Calculated properties

## regular Ga–O bond near the Al2SiO5/GaN(0001) interface, 0.1 Å into the amorphous Al2SiO5 from interface 1, the Ga face, (0001), of GaN against Al2SiO5, total charge 0, reaction: Ga-O + H2 → Ga-H + H-O
r2SCAN meta-GGA results
remark: one path at one site in one model; the products have a lower arrangement; only H's modes are counted, with one too many at the saddle; not checked against measurements
ΔE_ZPE‡ (forward, H): 0.019 eV
ZPE correction to the forward barrier (D): 0.013 eV
ZPE correction to the reverse activation energy (H): -0.050 eV
zero-point vibrational energy correction to the reverse activation barrier, deuterium isotope: -0.036 eV
ΔZPE of reaction for H: 0.069 eV
change in reaction energy due to zero-point energy, deuterated: 0.049 eV